DFT results

crystal; symmetry; system; theory; remark; step dipole moment per repeat unit (positive when it reduces the work function) [D]
cubic intermetallic RuAl; #221; [1-11] step on the (110) surface, no reconstruction, monolayer-high, from the (6 5 -1) vicinal surface with 13.4 Å wide terraces; r2SCAN+rVV10 on rescaled PBEsol geometries; "run without spin, though a magnetic state lies lower; such dipoles came out smaller than the few measured ones"; 0.081
NiAl; Pm-3m; step along [011] on the Al-ended (100) surface, unreconstructed, one layer high, from the vicinal (2 -1 1) surface with terraces 4.0 Å wide, lowest-energy edge termination in PBEsol at midway chemical potentials, whose least coordinated atom is Al with 6 neighbours, stoichiometric; PBEsol; "rough, as it depends on the slab's thickness; such dipoles came out smaller than the few measured ones"; 0.003